Computed values

Compound; Space group; Theory; Result
ordered InSe0.75S0.25; P3m1, trigonal; PET-OMat-S+D3(BJ) (machine-learned potential); "shear modulus (Hill average) 10.38 GPa; Young's modulus (Hill average) 27.59 GPa; elastic constant C11 59.89 GPa; elastic constant C12 20.01 GPa; elastic constant C13 12.65 GPa; elastic constant C33 39.03 GPa"
ordered Si0.5Ge0.5; P6_3/mmc, hexagonal; PET-OMAD-S (machine-learned potential); "shear modulus (Hill average) 27.41 GPa; Young's modulus (Hill average) 73.94 GPa; energy relative to the Cm structure 258.9 meV/atom"